DFT results

compound, symmetry, system, theory, remark, result
tetragonal Rh4CrTi5, P4/mmm, "(1 1 0) slab, film thickness 8.4 Å", DFT-PBEsol, -, electronic DOS in a window of about ±0.2 eV centered on the Fermi energy 1.031 states/eV per atom; spin polarisation near the Fermi level -9.58 %; maximum site-projected spin moment 2.023 μ_B
tetragonal PtTi2, I4/mmm, "(1 0 0) slab, film thickness 9.4 Å", r2SCAN+SOC, -, electronic DOS in a window of about ±0.2 eV centered on the Fermi energy 0.814 states/eV per atom
MgRuNiAl, F-43m, "(110) surface, 16.8 Å film", optB88-vdW, doubtful, electronic DOS in a window of about ±0.2 eV centered on the Fermi energy 0.590 states/eV per atom
tetragonal La2NTe, P4/nmm, "(0 0 1) slab, film thickness 9.3 Å", WC, -, electronic DOS in a window of about ±0.2 eV centered on the Fermi energy 0.464 states/eV per atom
cubic TaCs2Br6, Fm-3m, -, DFT-r2SCAN, -, electronic DOS in a window of about ±0.2 eV centered on the Fermi energy 1.163 states/eV per atom
Nb2Rh3Zn, P4/mmm, -, HISS, -, electronic DOS in a window of about ±0.2 eV centered on the Fermi energy 0.624 states/eV per atom
tetragonal MnCaSb2, P4/nmm, "(1 0 1) slab, film thickness 7.9 Å", DFT-r2SCAN, not the ground state, electronic DOS in a window of about ±0.2 eV centered on the Fermi energy 0.330 states/eV per atom; spin polarisation near the Fermi level 42.76 %; maximum site-projected spin moment 3.403 μ_B
tetragonal ScGeTe, P4/nmm, -, DFT-HSE06, -, electronic DOS in a window of about ±0.2 eV centered on the Fermi energy 0.372 states/eV per atom